DFT results

## β-Si3N4, yttrium at the silicon position, charge -2, spin 1/2, about Cs symmetry, nucleus: N with 3 Si at 1.71 to 1.76 Å, 3.25 Å from the atom with the most spin
r2SCAN on HSE06 geometries results
remark: this charge is never the stable one; in a test radical the isotropic part was over 25% off the all-electron value
isotropic ¹⁴N hfcc: 53.0 MHz
dipolar hyperfine coupling T of ¹⁴N (A∥ = A_iso + 2T): 2.16 MHz